According to HSEsol, PtZn7Ni [Fmm2] has an electronic density of states near the Fermi level (within about 0.2 eV) of 0.248 states/eV per atom.

At the DFT (PBEsol) level, Mg8SeTe7 [Pmm2] (+3% uniaxial strain along [010]) shows a harmonic mean of the directional hole effective masses of 0.423 m_e, a strain energy of 2.882 meV per atom and a uniaxial stress σ (positive in tension) of 0.940 GPa.